First-principles data

With hybrid DFT (HSE06), we obtain for the Si_C–C_i center in 4H-silicon carbide (P6_3mc) (4H polytype, charge +1, spin 1/2, on the quasi-cubic site of C, about Cs symmetry, nucleus: Si with 4 C at 1.80 to 1.89 Å, 1.8 Å from the atom with the most spin) (remark: this charge is never the stable one; the isotropic part lacks core polarization) a ²⁹Si isotropic hyperfine coupling constant of 24.4 MHz and a ²⁹Si anisotropic HFCC A_aniso (A∥ = A_iso + 2A_aniso) of 0.80 MHz.